First-principles data

When the (100) surface of rock-salt NaCl in Fm-3m (ending in NaCl over NaCl) is calculated with r²SCAN, the calculated E<sub>gap</sub> at the surface is 5.97 eV.
We ran r2SCAN+rVV10 on the CuMnInTe<sub>3</sub> (010) surface in Cm (CuMnInTe<sub>3</sub>-terminated, with CuMnInTe<sub>3</sub> beneath) and found that its calculated E<sub>gap</sub> at the surface is 1.00 eV.